crystal & system & theory & remark & initial-state O 1s binding-energy shift (relative to its element's mean in the defect-free film) [eV] & initial-state O 1s binding-energy shift (relative to the same atom without the defect) [eV] \\
\hline
low-density a-InGaZnO4 (ρ = 5.53 g/cm³) & O atom (bonded to 1 Ga and 2 Zn; to 2 Ga and 1 Zn without the defect; 1.65 Å from the defect) at an O vacancy (charge +2; the missing O was bonded to 1 In, 1 Ga and 1 Zn; nearest metals Ga at 1.8 Å, Zn at 1.8 Å, In at 2.2 Å, Zn at 2.8 Å and Zn at 3.3 Å) & r2SCAN & not checked against measurements; a learned potential made the glass; without the cell's charged background, about 0.2 eV higher per unit of positive charge; with the core hole its sign may differ & 0.04 & -0.09 \\